crystal	case	method	remark	result
bare (110)-oriented GaAs substrate	etch step (*As)2(*AsH)GaBr → the surface without it + GaBr(g) (GaBr leaving; once the site has reacted with 1 HBr), 1.35 nm² supercell	r²SCAN+rVV10	a structure isn't fully relaxed; it's only for a move to another site; the saddle may be that of another motion	Ga-As distance at the transition state (a bond that the reaction breaks, shortest of 3) 2.95 Å; Ga-As distance at the transition state (a bond that the reaction breaks, longest of 3) 5.18 Å
clean InAs (110)	reaction GaCl3(g) → GaCl2* + Cl* (dissociative adsorption; GaCl2 goes to the As atom and Cl to the In atom) at two bonded surface atoms (bare In and bare As), surface cell area 1.57 nm²	r²SCAN+rVV10	-	transition-state interatomic distance of the Ga–As bond made in the reaction 2.34 Å; transition-state interatomic distance of the Cl–In bond made in the reaction 2.42 Å; d(Ga–Cl) at the TS (bond cleaved) 3.42 Å; lower bound on ν‡ (imaginary mode, absolute value) 56 cm⁻¹